Computed values

crystal	space group	case	functional	result
CoPdNi2	Pmm2	-1.2% biaxial strain in the (010) plane	DFT (PBE)	density of states within about 0.2 eV of the Fermi energy 1.368 states/eV per atom; average Fermi velocity 2.249 10⁵ m/s; spin polarisation of the electronic states near the Fermi level -78.82 %; largest atomic spin magnetic moment 1.785 μ_B
CaFe2P2	I4/mmm	at 2.5 GPa	DFT (PBE)	density of states within about 0.2 eV of the Fermi energy 0.416 states/eV per atom
V2TiC3	P-3m1	-	DFT (PBE)	density of states within about 0.2 eV of the Fermi energy 0.449 states/eV per atom
VTaO4	I-4m2	-1% biaxial strain in the (110) plane	LAK	density of states within about 0.2 eV of the Fermi energy 0.058 states/eV per atom; spin polarisation of the electronic states near the Fermi level 99.73 %; largest atomic spin magnetic moment 1.881 μ_B; E(ε) − E(0) 2.144 meV atom⁻¹; average in-plane stress (tensile positive) -2.530 GPa